According to DFT (r2SCAN), IrPt3B8 (space group Fmm2) has an average distance from Pt to its 8 nearest neighbors of 2.241 Å.